| formula | symmetry | case | theory | remark | result |
|---|---|---|---|---|---|
| Ge13C3 | Cm | - | MACE-MPA-0 (machine-learned potential) | without LO-TO splitting | highest optical phonon frequency at Γ 497 1/cm |
| W<sub>2</sub>MoS<sub>3</sub>Se<sub>3</sub> | - | 2D sheet, uniaxially strained in-plane by +3.6%, normal to a shortest lattice vector, remaining dimensions unchanged | r²SCAN | doubtful | electron affinity 4.1 eV |
| Cd<sub>2</sub>SSe | P-4m2, tetragonal | (001) plane strained biaxially by -3% | HSE06@PBE | - | computed VBM–CBM gap 1.6 eV |
| hafnium germanate | C2/m, monoclinic | - | r²SCAN | - | ε(0) 15 |